DFT results

crystal & space group & case & method & mean transverse strain [%] \\
\hline
Ag$_3$Cd & P6$_3$/mmc, no. 194 & uniaxial strain ∥ [11-20]: +2% & DFT (PBEsol) & -0.720 \\
AuCu5Sn6 & P-3m1 & +0.75% uniaxial strain along [0001] & r2SCAN meta-GGA & -0.186 \\
MgHg2Te3 & I-4m2 & -1.6% uniaxial strain along [110] & DFT (PBEsol) & 0.667 \\
ordered Cd$_{0.5}$Hg$_{0.5}$S$_{0.5}$Te$_{0.5}$ & P3m1, no. 156 & uniaxial strain ∥ [0001]: -0.5% & DFT (PBE) & 0.160 \\